hexagonal niobium monosulfide (space group No. 187)
functional: DFT-PBEsol
coherence length without defects: 176 nm
product of λ and the phonons' mean square energy: 468 meV²
spread of the superconducting gap over the Fermi surface: 76 %
London penetration depth without defects: 39 nm
logarithmic mean energy of the phonons that couple: 24.4 meV

rhombohedral In3Se4 (space group No. 166)
functional: DFT-PBEsol
coherence length without defects: 2819 nm
product of λ and the phonons' mean square energy: 54 meV²
London penetration depth without defects: 69 nm
logarithmic mean energy of the phonons that couple: 8.9 meV

cubic Nb3Te (space group No. 223)
functional: DFT-PBEsol
coherence length without defects: 159 nm
product of λ and the phonons' mean square energy: 252 meV²
spread of the superconducting gap over the Fermi surface: 32 %
London penetration depth without defects: 54 nm
logarithmic mean energy of the phonons that couple: 19.4 meV

trigonal LaCuGeH (space group No. 164)
functional: DFT-PBEsol
coherence length without defects: 1249 nm
product of λ and the phonons' mean square energy: 744 meV²
London penetration depth without defects: 63 nm
logarithmic mean energy of the phonons that couple: 17.7 meV

cubic Rh3H8 (space group No. 221)
functional: DFT-PBEsol
coherence length without defects: 30 nm
product of λ and the phonons' mean square energy: 4591 meV²
spread of the superconducting gap over the Fermi surface: 47 %
London penetration depth without defects: 68 nm
logarithmic mean energy of the phonons that couple: 38.0 meV

Ti2AlO (space group P63/mmc)
functional: DFT-PBEsol
coherence length without defects: 41 nm
product of λ and the phonons' mean square energy: 648 meV²
spread of the superconducting gap over the Fermi surface: 37 %
London penetration depth without defects: 89 nm
logarithmic mean energy of the phonons that couple: 26.0 meV

cubic LuTl3 (space group No. 221)
functional: DFT-PBEsol
coherence length without defects: 592 nm
product of λ and the phonons' mean square energy: 38 meV²
spread of the superconducting gap over the Fermi surface: 19 %
London penetration depth without defects: 37 nm
logarithmic mean energy of the phonons that couple: 6.5 meV

hexagonal Hf6CoBi2 (space group No. 189)
functional: DFT-PBEsol
coherence length without defects: 874 nm
product of λ and the phonons' mean square energy: 83 meV²
London penetration depth without defects: 73 nm
logarithmic mean energy of the phonons that couple: 10.5 meV